Simulation summary

r²SCAN on HSE06 geometries predicts that the point defect P_O in alpha-quartz silicon(IV) oxide in #154 (charge +1, spin 1, about C1 symmetry, nucleus: Si with 3 O at 1.58 to 1.60 Å and 1 P at 2.21 Å, 2.21 Å from the atom with the most spin) (remark: the ground state is unsure; the isotropic part lacks core polarization) has an isotropic ²⁹Si hyperfine coupling a of -2.99 MHz and an axial ²⁹Si hyperfine coupling b (A∥ = a + 2b) of -1.70 MHz.
r²SCAN on HSE06 geometries predicts that the point defect V_Si in zircon-type hafnium(IV) silicate (charge -2, spin 1, about C2 symmetry, nucleus: Si with 4 O at 1.62 to 1.63 Å, 3.4 Å from the atom with the most spin, mean of 2 alike) (remark: this charge is never the stable one; the isotropic part lacks core polarization) has an isotropic ²⁹Si hyperfine coupling a of 0.21 MHz and an axial ²⁹Si hyperfine coupling b (A∥ = a + 2b) of -0.24 MHz.
HSE06 gives a Si_i-B_Si pair in diamond cubic elemental silicon (charge 0, spin 1/2, about Cs symmetry, nucleus: Si with 4 Si at 2.32 to 2.35 Å, 6.67 Å from the atom with the most spin) (remark: this charge is never the stable one; the isotropic part lacks core polarization) an isotropic ²⁹Si hyperfine coupling a of -16.9 MHz and an axial ²⁹Si hyperfine coupling b (A∥ = a + 2b) of -1.91 MHz.
PBEsol on HSE06 geometries gives a V_Si-V_N pair in beta-trisilicon tetranitride (charge 0, spin 1/2, on the N site with 3 Si at a mean 1.73 Å, about Cs symmetry, nucleus: Si with 4 N at 1.62 to 1.78 Å, 3.39 Å from the atom with the most spin, mean of 2 alike) (remark: the isotropic part lacks core polarization) an isotropic ²⁹Si hyperfine coupling a of 5.21 MHz and an axial ²⁹Si hyperfine coupling b (A∥ = a + 2b) of -0.44 MHz.
HSE06 gives a V_Si-Mg_Si pair in 4H-carborundum (4H polytype, charge +1, spin 3/2, on the quasi-cubic site of Si and the quasi-cubic site of Si, about C1 symmetry, nucleus: Si with 4 C at 1.86 to 1.88 Å, 1.86 Å from the atom with the most spin) (remark: a state with opposed spins is lower; the ground state is unsure; the isotropic part lacks core polarization) an isotropic ²⁹Si hyperfine coupling a of 10.4 MHz and an axial ²⁹Si hyperfine coupling b (A∥ = a + 2b) of 0.47 MHz.
PBEsol on HSE06 geometries gives C on N's site next to a vacancy of N in Si2N2O in Cmc21 (charge -1, spin 1/2, about C1 symmetry, nucleus: Si with 1 O at 1.64 Å and 2 N at 1.72 to 1.75 Å, with the most spin) (remark: the isotropic part lacks core polarization) an isotropic ²⁹Si hyperfine coupling a of -745 MHz and an axial ²⁹Si hyperfine coupling b (A∥ = a + 2b) of -42.2 MHz.
HSE06 predicts that an O_i-H_i pair in zinc-blende SiGe in #216 (an ordered alloy, charge 0, spin 1/2, about Cs symmetry, nucleus: Si with 4 Ge at 2.40 Å, 5.98 Å from the atom with the most spin) (remark: this charge is never the stable one; the isotropic part lacks core polarization) has an isotropic ²⁹Si hyperfine coupling a of -25.9 MHz and an axial ²⁹Si hyperfine coupling b (A∥ = a + 2b) of -2.80 MHz.